First-principles data

tantalum zinc aluminum silicide (Ta2Zn3Al14Si) (C2/m) / r²SCAN, from the optical spectrum / plasma energy of the free electrons: 4.16 eV